Computed values

Cu3Sn, (0001)-oriented slab, roughly 8 Å in thickness, outermost Sn sites occupied by In by DFT (PBEsol) => work function Φ 4.6 eV
Mn2Fe2PdNi3 (space group No. 123) by DFT (r2SCAN) => calculated bandgap 0.0 eV
Ir8Rh, (100)-oriented slab, ~8 Å thick ({110} of the parent cubic lattice), outermost Ir replaced by Co by DFT (PBEsol) => work function Φ 4.6 eV
In8TeS2Se5 (space group No. 6) by MACE-MPA-0+D3(BJ) (machine-learned potential) => enthalpy of formation -0.5 eV atom⁻¹
LaAgPb, (11-20) film, about 7 Å thick, with Mg for the outermost Ag by hybrid DFT (HSE06) (remark: doubtful: this k-mesh is coarse for a metal) => work function Φ 3.6 eV
Ti2V3Cu (space group No. 166) by SG4 => near-Fermi-level density of states (DOS, window half-width ≈ 0.4 eV) 1.218 states/eV per atom
Ti6Ga2N (space group No. 123), Si incorporated on the Ga sublattice, 1/8 substitution by SOGGA (remark: doubtful: it includes the strain energy of another functional's geometry) => substitution energy E_sub -0.5 eV
BaSrGeO4 (space group P21/m) by DFT-LDA (remark: doubtful: it includes the strain energy of another functional's geometry) => enthalpy of formation -2.8 eV atom⁻¹
Sn3Si5C2Ge6 (space group No. 1) by DFT (r2SCAN) => a-axis lattice constant 3.872 Å, lattice constant b 6.753 Å, c lattice constant 12.75 Å
V10Si6C (space group No. 162), neutral C-on-Si antisite defect, simulation box of 34 atoms by DFT (PBEsol) => near-Fermi-level density of states (DOS, window half-width ≈ 0.4 eV) 0.681 states/eV per atom
Mg4Au3Cu (11-20) surface (space group No. 166), 4.6-Å-thick slab by hybrid DFT (HSE06) => calculated bandgap 0.0 eV
InGa2Al3N6 (space group No. 157) by DFT (PBEsol) => calculated largest energy gap near the Fermi level 2.117 eV, calculated HOMO-LUMO energy gap ΔEHL 2.117 eV